DFT results

Formula  Space group  Method  Electron effective mass [electron masses]
NaCaLuF6  P3  vdW-DF-cx  0.52
ZrRuCl6  P31m  r²SCAN+rVV10  2.09